Computed values

* Al4Co2O9 in P-3c1, trigonal: DFT (r2SCAN) shear modulus 166 GPa, Young's modulus 412 GPa
* Ca3Ga2Pt2 in Pbcm, orthorhombic: DFT (r2SCAN) shear modulus 32 GPa, Young's modulus 84 GPa
* Cl4Ga2O in P-1, triclinic: r2SCAN+rVV10 shear modulus 8 GPa, Young's modulus 21 GPa
* Al3C3Th in P63/mmc, hexagonal: DFT (r2SCAN) shear modulus 132 GPa, Young's modulus 314 GPa
* PbSr4Te5 in R-3m, rhombohedral: r2SCAN+rVV10 shear modulus 23 GPa, Young's modulus 58 GPa
* Cu2O8Sr5 in I4/mmm, tetragonal: r2SCAN+U shear modulus 48 GPa, Young's modulus 125 GPa
* CoPTe in P213, cubic: DFT (r2SCAN) shear modulus 105 GPa, Young's modulus 247 GPa
* Cs2CuSTe3V in P-1, triclinic: DFT (r2SCAN) shear modulus 6 GPa, Young's modulus 16 GPa
* Cd3ZnGe2Si2As8 in P-4: r2SCAN+rVV10 shear modulus 35 GPa, Young's modulus 90 GPa
* O6TaTiV in I41md, tetragonal: r2SCAN+U shear modulus 106 GPa, Young's modulus 275 GPa
* AlBe3Co4 in Im-3m, cubic: DFT (r2SCAN) shear modulus 137 GPa, Young's modulus 336 GPa
* AsCuSeTe in C2/m, monoclinic: r2SCAN+rVV10 shear modulus 19 GPa, Young's modulus 48 GPa
* tetragonal OPt: DFT (r2SCAN) shear modulus 45 GPa, Young's modulus 126 GPa
* FeO8Pt2Ta in Immm, orthorhombic: r2SCAN+U shear modulus 92 GPa, Young's modulus 246 GPa
* MnV5O12 in Pm: r2SCAN+U shear modulus 122 GPa, Young's modulus 314 GPa
* Cu2LiNaO4 in P2/m, monoclinic: r2SCAN+U shear modulus 43 GPa, Young's modulus 109 GPa
* Be5Pd in F-43m, cubic: DFT (r2SCAN) shear modulus 142 GPa, Young's modulus 325 GPa
* ReS4TcTl2 in P1, triclinic: r2SCAN+rVV10 shear modulus 12 GPa, Young's modulus 31 GPa
* NTa2 in P-3m1, trigonal: DFT (r2SCAN) shear modulus 120 GPa, Young's modulus 316 GPa [measured: NTa2 (P63/mmc): Young's modulus 400 GPa (film, vacuum annealed at 600 C, on sapphire, nanoindentation)]
* NbNpO6 in R-3, rhombohedral: DFT (r2SCAN) shear modulus 47 GPa, Young's modulus 96 GPa
* Al2N8Zr5 in P-3m1, trigonal: DFT (r2SCAN) shear modulus 106 GPa, Young's modulus 275 GPa
* chalcopyrite MgP2Si: DFT (r2SCAN) shear modulus 38 GPa, Young's modulus 98 GPa
* CdIr2Se4 in C2/m, monoclinic: DFT (r2SCAN) shear modulus 22 GPa, Young's modulus 60 GPa
* PSi in R3m, rhombohedral: r2SCAN+rVV10 shear modulus 31 GPa, Young's modulus 75 GPa